Computed values

Task: estimate the r²SCAN+rVV10 result for the polar Pca2₁ phase of HfO₂ with 6.25 cat.% Sc and compensating vacancies on 1.56% of O sites (clamped to the polar phase's (111) plane at -3% biaxial strain, in its own lowest orientation, one quasi-random Hf30Sc2O63 cell).
Answer: mean q_B(Sc) 2.10 e, mean q_B(Hf) 2.72 e and mean q_B(O) -1.36 e

Q: What does r²SCAN+rVV10 give for monoclinic (P21/c) Hf0.5Zr0.5O2 with Sc on 6.25% of the cation sites and Cl on 3.12% of the anion sites (stress-free, one quasi-random Hf15Zr15Sc2O62Cl2 cell)?
A: The mean q_B(Sc) is 2.08 e, the mean q_B(Hf) is 2.72 e, the mean q_B(Zr) is 2.68 e, the mean q_B(O) is -1.35 e and the mean q_B(Cl) is -0.70 e.